Computed values

## In<sub>2</sub>Ag<sub>2</sub>GeS<sub>6</sub> (space group #9), T = 300 K
r2SCAN results
third- to second-order force ratio F<sub>3</sub>/F<sub>2</sub> in percent at classical thermal displacements: 20
percentage contribution of four-phonon processes to the scattering of heat-carrying phonons: 18
percentage of κ<sub>lat</sub> carried by phonon coherences: 23

## ordered Sr<sub>0.5</sub>Ca<sub>0.5</sub>O<sub>2</sub> (space group #5), negative charge carriers (e⁻)
HSE06+SOC results
absolute Seebeck coefficient S(T = 600 K) at doping level N = 1e+18 cm⁻³: -700 μV K⁻¹
absolute Seebeck coefficient S(T = 600 K) at doping level N = 1e+19 cm⁻³: -502 μV K⁻¹
absolute Seebeck coefficient S(T = 600 K) at doping level N = 1e+20 cm⁻³: -306 μV K⁻¹
absolute Seebeck coefficient S(T = 600 K) at doping level N = 1e+21 cm⁻³: -126 μV K⁻¹